Calculated properties

- Si₄N₂H₇Br₇ in P1, ISPIN = 1: r²SCAN+D4 density ρ 2.57 g/cc
- Na2BeSnS4 in I-4: hybrid DFT (HSE06) computed energy band gap 3.5 eV
- defect chalcopyrite Ga₂CdTe₄: rev-vdW-DF2 density ρ 5.58 g/cc, energy above the lowest-energy combination of other phases -17 meV/atom [lab value: density 5.77 g/cm³ (defect chalcopyrite)]
- FeNiO₂F in P-1, start: HSE06: spin-polarised G0W0 from HSE06 (with PBE+U's spin-orbit coupling added) Eg (HSE06+G0W0+SOC) 3.69 eV, conduction band edge spin splitting (HSE06+G0W0 with SOC) 1.93 eV, separation between the CBM and the lowest empty d state in spin-orbit-corrected one-shot GW starting from HSE06 0.00 eV
- AuMgRbSe₂ in Cmme: hybrid DFT (HSE06) computed minimum direct band gap 3.03 eV
- CoSrGe in Pnma: DFT (r2SCAN) maximum local magnetic moment 1.71 Bohr magnetons, μ0M 0.00 T, energy of the lowest non-ferromagnetic order relative to the ferromagnetic state -50 meV per magnetic atom
- Al₁₂Mg₁₂Ca₅ in I-43m: DFT (r2SCAN) cell volume per atom 21 Å3/atom
- Cr₇In₂Co₂S₁₆ in R3m: DFT (r2SCAN) formation energy -0.9 eV/atom
- VOF₃ in Imm2: HSE06+D3 formation energy -2.7 eV/atom
- V₂MgB₆ in R-3m: DFT (r2SCAN) bulk modulus 244 GPa
- C₆O₂Cl₆ in P-1: r²SCAN+D4 cell volume per atom 19 Å3/atom
- Ti₂K₆S₉ in P2: hybrid DFT (HSE06) computed minimum direct band gap 2.02 eV